| crystal | symmetry | case | theory | remark | result | expt. |
|---|---|---|---|---|---|---|
| 4H-SiC | P63mc, hexagonal | (0001) in-plane biaxial strain of +3%, no out-of-plane cell relaxation | PBEsol+D3 | - | hole mass (harmonic mean over directions) 0.518 m_e; energy relative to the unstrained cell 33.36 meV/atom; mean in-plane stress, positive in tension 16.22 GPa | unstrained SiC (4H, P63mc): hole mass 1 m_e (density-of-states) |
| monoclinic Fe2SSe | P21/m, monoclinic | [100] axis strained by -3%, remaining dimensions unchanged | PBEsol | - | largest spin moment on one atom 2.601 μB | - |
| Al2AsSb | P-4m2 | +2% biaxial strain in the (001) plane | HSE06 | - | calculated band gap 1.28 eV | - |
| Hf3ZrS8 | C2/m | +3% biaxial strain in the (100) plane, other dimensions held | PBE+D3(BJ) | doubtful | electron effective mass 0.67 electron masses | - |